DFT results

## CuAl2 in I4/mcm, vacancy-assisted Rh migration, substitutional on the Al site, paired with V_Al
PBEsol on r2SCAN geometries results
remark: not checked against measurements; a lower resting form in this method isn't counted
E_b(solute–vacancy), with E_b > 0 for attraction: 0.17 eV

## amorphous InGaZnO4 (cooled at 270 K/ps), O atom (bonded to 2 In and 1 Ga; 3.05 Å from the defect) at interstitial H (charge +1; as a hydroxyl; nearest metals In at 2.6 Å, In at 2.7 Å, In at 2.8 Å, Ga at 2.8 Å and Zn at 2.9 Å)
LAK on r2SCAN geometries results
remark: such values missed their lab check; a learned potential made the glass; includes a lasting rearrangement of the glass
¹⁷O quadrupole coupling constant (C_Q): 5.02 MHz

## corundum (Al2O3), Hf_Al, M_tot = 0 μ_B at q = +1, M_tot = 1 μ_B at q = 0
HSE06 results
remark: such energies were too low in their lab check
classical (Franck-Condon) emission energy for radiative electron capture at charge +1: 0.23 eV
vertical defect-to-conduction-band transition energy, initial charge 0: 2.45 eV
E_em^vert (h⁺ capture, initial q = 0): 5.66 eV
vertical photoionization energy for hole emission from charge state +1: 7.88 eV

## Ru in P6_3/mmc, Si_Ru
PBEsol on r2SCAN geometries results
remark: not checked against measurements
solution energy of Si relative to bulk Si: -0.65 eV

## low quartz (SiO2), Ir_Si, M_tot = 1 μ_B at q = +2, M_tot = 0 μ_B at q = +1
HSE06 results
remark: the carrier changes its orbital on the way; such barriers missed their lab check, and real ones can be far lower
classical hole trapping barrier from configuration-coordinate potential energy curves, defect charge +1 before capture: 0.23 eV
Marcus barrier for hole capture in charge state +1: 0.21 eV

## reaction CpH* → (Cp)* + H* on Al-terminated γ-TiAl(110)
RPBE//rev-vdW-DF2 results
TS energy vs. gas-phase reactant: 0.90 eV

## half-monolayer (2×1)-O structure on Mo(110), with O in threefold-coordinated hollows, after adsorbing Cl at an areal density of 10.7 × 10¹⁴ cm⁻², 1.12 nm² slab cell
r2SCAN+rVV10 results
remark: a rebuilt layer, which a real surface needn't reach; from a provisional projection
Cl-Mo ICOHP (avg.), added Cl attached to 3 Mo: -2.22 eV
mean BO(Cl–Mo) by ICOBI, added Cl bonded to 3 Mo: 0.32

## SiC in P63mc, interstitial Na at the quadruple Shockley stacking fault (4,4) on (0001), 4H polytype, Zhdanov numbers counted towards the Si face, charge +1
r2SCAN (VASP) results
QTAIM charge q(Na) on the minimum-energy site in or adjoining the fault: 0.7 e
closest sodium–carbon contact at the energetically preferred site in or adjoining the fault: 2.087 Å
Bader charge of Na far from the fault: 0.7 e
minimum Na–C distance far from the fault plane: 2.087 Å

## amorphous oxide with a metal composition of In:Ga:Zn = 2:1:3, Zn atom (bonded to 4 O; to 5 O without the defect; 2.19 Å from the defect) at an O vacancy (charge +2; the missing O was bonded to 1 In, 1 Ga and 2 Zn; nearest metals Zn at 2.1 Å, Zn at 2.2 Å, In at 2.4 Å, Ga at 2.5 Å and In at 3.0 Å)
LAK on r2SCAN geometries results
remark: such values missed their lab check; a learned potential made the glass
⁶⁷Zn quadrupole coupling C_Q (eQV_zz/h): -10.8 MHz

## a vacancy of W in amorphous Ta40W35Si25, mean over sites
PBEsol on r2SCAN geometries results
remark: not checked against measurements; a learned potential made the glass; only 2 sites gave a value; sites were chosen for an easy hop of the host's atom
vacancy formation energy relative to bulk W: 1.77 eV

## otherwise H-terminated Si(001)-(2×1) with rebonded SB steps, reaction SiH3Cl(g) → SiH3* + Cl* (dissociative adsorption) at the two atoms of the upper terrace's last dimer (bare Si and bare Si), in-plane supercell area 4.73 nm²
RPBE//r2SCAN+rVV10 results
remark: r2SCAN+rVV10 missed its lab check on barriers
E_a (relative to the adsorbed state): 0.15 eV
ΔE‡ measured from the infinitely separated reactants: 0.24 eV
E_a,rev: 2.04 eV
energetic span δE, max(E_j − E_i) with state j after state i: 0.24 eV

## Br in place of one Al atom 2.2 Å below the Al/Rh-terminated RhAl(110) surface
r2SCAN+rVV10 on rescaled rev-vdW-DF2 geometries results
remark: the same calculation in rev-vdW-DF2 missed its lab check on pure metals
incorporation energy of Br in place of Al (Br supplied by gaseous HBr minus ½ H2, displaced atom going to crystalline Al): 6.03 eV
E_seg (vs. equivalent site 4.3 Å deep, negative when this site is preferred): -0.72 eV

## gas-phase reaction C6H5NH2 + cyclo[OSiH2OSiH2OSiH2] → C6H5NHSiH2OSiH2OSiH2OH, second reactant: a molecular model of a siloxane ring of three Si; surface modeled: silica
ωB97X-D3(BJ) results
bond length r(H–N) (reactant 1, reacting bond): 1.01 Å
BO_Mayer(H–N) of the reacting bond in reactant 1: 0.98
length of the silicon–oxygen bond that reacts in the second reactant: 1.64 Å
Mayer's bond order for the reacting silicon-oxygen bond in the second-listed reactant: 1.11
Hirshfeld charge of the reacting Si atom in the second reactant: 0.51 e

## hexagonal La2O3 in P-3m1, N on O's site next to a vacancy of La, charge +2, on the O site with 4 La at 2.37 to 2.45 Å, atom: O with 3 La at 2.28 to 2.32 Å, 2.5 Å from the defect
PBEsol ΔSCF on r2SCAN geometries results
remark: such values missed their lab check
O 1s binding energy shift with respect to the corresponding site in the pristine bulk: -0.31 eV
O 1s binding energy minus its site-averaged value in the defect-free lattice: -0.18 eV

## substitutional Cl on the O site in amorphous In-Ga-O (In:Ga = 1:1), site: O, original bonds: O–Ga 1.84 Å, O–Ga 1.84 Å, O–In 2.18 Å
HSE06 results
remark: a learned potential made the glass; not checked against measurements; one site in one model; the ion has left its site, so it's more like an interstitial near a neutral vacancy
charge-state transition level (+/-) under the CBM: -0.66 eV

## bixbyite In2O3 in Ia-3, nearest-neighbor Ge_In–N_O pair, charge +3, spin 1/2, on the In site with 6 O at a mean 2.19 Å, about C1 symmetry, nucleus: O with 1 Ge at 1.93 Å and 3 In at 2.19 to 2.28 Å, 2.87 Å from the atom with the most spin
HSE06 results
Fermi contact hyperfine coupling a_iso of ¹⁷O: -6.29 MHz
b(¹⁷O) in A∥ = a + 2b: -3.12 MHz
¹⁷O quadrupole coupling constant: -3.45 MHz
quadrupole asymmetry parameter: 0.56
N↑ − N↓ in the atom's Voronoi cell: 0.017 electrons
s-orbital spin population in the atom's PAW sphere: 0.001 electrons

## gas-phase dissociative electron attachment e⁻ + Hf(vinyl)Cl3 → Hf(vinyl)Cl2⁻ + Cl
r2SCAN-D4//ωB97X-D3(BJ) results
remark: not checked against measurements
reaction threshold energy from thermochemistry at 0 K: 3.98 eV

## free-standing (112) slab of tetragonal (P42/nmc) HfO2 with 8 cation layers, orientation given for a 3.6 × 3.6 × 5.2 Å bulk cell, top and bottom each with 3 × (O exchanged for 2 F) per 36 Å²
r2SCAN+rVV10 results
remark: not checked against measurements; the film left that phase as it relaxed, and what it became depends on the search
average nearest-neighbour bond length in cation plane 1 counted inwards from the surface (mean of upper and lower faces): 2.043 Å
average nearest-neighbour bond length in cation plane 2 counted inwards from the surface (mean of upper and lower faces): 2.119 Å
average nearest-neighbour bond length in cation plane 3 counted inwards from the surface (mean of upper and lower faces): 2.143 Å
average nearest-neighbour bond length in cation plane 4 counted inwards from the surface (mean of upper and lower faces): 2.102 Å

## Ag in place of one Ta atom 3.3 Å below the Si-terminated TaSi2(10-12) surface
rev-vdW-DF2 results
Ag z-coordinate relative to the top atoms of the clean slab (positive towards vacuum): -3.40 Å
Ag displacement from the ideal lattice site: 0.11 Å
r(Ag–nearest Si): 2.58 Å
Bader net atomic charge Q(Ag): -0.29 e
largest atomic displacement in the host lattice: 0.15 Å

## gas-phase dissociation n-C3F7 → C2F4 + CF3, parent molecule: heptafluoropropyl radical
r2SCAN-D4//ωB97X-D3(BJ) results
remark: not checked against measurements
bond dissociation energy (BDE) at 0 K: 1.79 eV

## HF adsorbed on amorphous Si3N4 with 4.3 NH2 and 4.3 NH per nm², coverage 0.86 per nm², intact
r2SCAN+rVV10 results
remark: one small patch, and a learned potential made the glass; the surface is metastable, as it has a lower form
adsorbate charge state from Bader charge analysis (net charge, electron gain negative): -0.12 e
shift in the local vacuum level above the surface upon adsorption: 0.30 eV

## an isolated pair of neutral Cr and Rb atoms, lowest electronic state found, relative to the separate atoms
scalar-relativistic r2SCAN results
remark: not checked against measurements
energy relative to the separated atoms at R = 0.6 Å: 852.4 eV
energy relative to the separated atoms at R = 0.7 Å: 511.8 eV
energy relative to the separated atoms at R = 0.8 Å: 312.2 eV
energy relative to the separated atoms at R = 0.9 Å: 192.6 eV
energy relative to the separated atoms at R = 1 Å: 123.4 eV
energy relative to the separated atoms at R = 1.1 Å: 80.18 eV

## the aqueous equilibrium [Ni(H2O)6]²⁺ + C4H5NO4²⁻ ⇌ [Ni(C4H5NO4)(H2O)3] + 3 H2O, ligand, in any protonation state: L-aspartate
PBE0-D3(BJ)/SMD//B3LYP-D4 with 12 explicit outer waters results
remark: the same calculation in ωB97M-V/SMD missed its lab check; the method's mean absolute error on like measurements is 2.2 log units
common logarithm of the equilibrium binding constant at 25 °C: 15.2

## a-In-Ga-O (cation ratio In:Ga = 1:5), O atom (bonded to 3 Ga; 2.98 Å from the defect) at an O vacancy (charge +2; the missing O was bonded to 3 Ga; nearest metals Ga at 1.7 Å, Ga at 2.1 Å, Ga at 2.2 Å, Ga at 2.4 Å and Ga at 3.2 Å)
HSE06 on r2SCAN geometries results
remark: such values missed their lab check; a learned potential made the glass
¹⁷O quadrupole coupling constant (C_Q): 6.26 MHz